DFT results

formula & case & functional & remark & result \\
\hline
amorphous SiO2 with an OH coverage of 4.1 nm⁻² & etch step (*O)2SiF2 + HF(g) → (*O)SiF3 + *OH (HF breaking the Si-O back bond), initial bond lengths at one Si site: Si–F 1.58 and 1.58 Å, Si–O 1.59 and 1.61 Å, cell area 1.45 nm² & transition-state theory on rev-vdW-DF2//r2SCAN+rVV10 & r2SCAN+rVV10 missed its lab check on barriers; one patch of a glass that a learned potential made; one site of one small amorphous model; the surface is metastable, as it has a lower form & log10 of the reaction rate per free site (s⁻¹) from the gas at 1 Torr and 25 °C -5.0; log10 of the reaction rate per free site (s⁻¹) from the gas at 1 Torr and 250 °C -1.8; log10 of the reaction rate per free site (s⁻¹) from the gas at 1 Torr and 600 °C -0.1; log10 of the rate coefficient in s⁻¹ for crossing the activation barrier from the adsorbed state, 25 °C 1.5; log10 of the rate coefficient in s⁻¹ for crossing the activation barrier from the adsorbed state, 250 °C 6.2 \\
silicon (100)-(2×1) with a single fluorine on each dimer atom & etch step (*Si)2(*SiF)Si• + C2F6(g) → (*Si)2(*SiF)SiF + CF3(CF2)(g) (the dangling bond taking F from C2F6), 1.18 nm² surface cell & transition-state theory on r2SCAN+rVV10 & this method missed its lab check on barriers; semilocal DFT tends to lower or remove radicals' barriers & log10 of the reaction rate per free site (s⁻¹) from the gas at 1 Torr and 25 °C -10.7; log10 of the reaction rate per free site (s⁻¹) from the gas at 1 Torr and 250 °C -5.2; log10 of the reaction rate per free site (s⁻¹) from the gas at 1 Torr and 600 °C -2.0; log10 of the rate coefficient in s⁻¹ for crossing the activation barrier from the adsorbed state, 25 °C -4.4; log10 of the rate coefficient in s⁻¹ for crossing the activation barrier from the adsorbed state, 250 °C 3.1; log10 of the rate coefficient in s⁻¹ for crossing the activation barrier from the adsorbed state, 600 °C 7.2 \\